Calculated properties

Calculations on Al2AsP (P-4m2) (-3% uniaxial strain along [001]) with PBE+D3(BJ) (remark: without LO-TO splitting) yield a highest zone-center phonon of 428 cm-1.
With LDA, we obtain for KMnCO3F (P-6m2) (remark: not the ground state) a largest spin moment on one atom of 4.508 μB.